Task: estimate the PBEsol on r2SCAN+rVV10 geometries result for a 180° domain wall on the (010) plane of Pca2_1 Zr₀.₇₅₀Ce₀.₂₅₀O₂ (tetragonal component switched, polar layers matched across the boundary, locally orthorhombic Pbca, one sample of random alloy disorder on 168 sites) (remark: not checked against measurements).
Answer: wall energy 12 mJ/m² and mean barrier for the wall to move one step, held flat (with oxygen crossing the cation plane) 311 mJ/m²

Q: What does PBEsol on r2SCAN+rVV10 geometries give for the (11-20) 180° domain wall in wurtzite Zn₀.₈₃₃Cd₀.₁₆₇O ({11-20} inversion domain boundary, 240 sites, one random draw of the alloy disorder) (remark: not checked against measurements)?
A: The wall energy is 170 mJ/m² and the mean domain-wall motion barrier (rigid planar wall, one step) is 129 mJ/m².